According to HSE06+D3(BJ), a substitutional P impurity at the O site (site 2 of 3) in GeS2O8 in C2/m (1 in every 24 substituted) has a computed max. energy gap near EF of 2.247 eV, a computed electronic gap between occupied and empty levels of 1.857 eV, a M_tot per cell of 1 μB and a maximum spin magnetic moment on a single atom of 0.330 μB.
According to LDA, SnSiCo6Ge4 in P6/mmm (remark: doubtful) has a DOS near EF (about ±0.4 eV) of 0.564 states/eV per atom.
At the HSE06 level, the Ba2Mg6In (100) surface in C2/m (film thickness 21.2 Å) (remark: doubtful: it includes the strain energy of another functional's geometry) shows a surface energy per unit area of 0.47 J m⁻².
At the r2SCAN level, the NaTlO2 (101) surface in I4_1/amd (film thickness 8.5 Å) shows an IP of 4.90 eV.